crystal & symmetry & functional & elastic stiffness constant C$_{44}$ [GPa] & Poisson's ratio (Voigt–Reuss–Hill average) & isotropic aggregate V$_{P}$ [km/s] & transverse wave speed c$_{T}$ in a polycrystalline solid [km/s] & Debye characteristic temperature from elastic data [K] \\
\hline
WSiAs & P4/nmm & PET-OMAD-S (machine-learned potential) & 102.1 & 0.315 & 5.150 & 2.678 & 360.8 \\
NiCoAl$_{5}$ & R3m & PET-OMat-S (machine-learned potential) & 29.12 & 0.357 & 5.990 & 2.821 & 391.3 \\
Ti$_{2}$Fe$_{3}$Ga & P6$_{3}$/mmc & PET-OMat-S (machine-learned potential) & 42.87 & 0.313 & 6.022 & 3.141 & 442.4 \\
HgBe$_{3}$S$_{3}$Se & P3m1 & PET-OMat-S (machine-learned potential) & 32.35 & 0.278 & 5.054 & 2.804 & 357.5 \\